DFT results

1. monoclinic ordered Si0.5Ge2.5P4 (space group Cc): hybrid DFT (HSE06) (remark: doubtful: it includes the strain energy of another functional's geometry) energy of mixing from Si3P4 and Ge3P4 in the P31c structure 0.979 meV/atom
2. Si7Ge5P16 (space group P1): rev-vdW-DF2 (remark: doubtful: it includes the strain energy of another functional's geometry) energy of mixing from Si3P4 and Ge3P4 in the P31c structure 2.828 meV/atom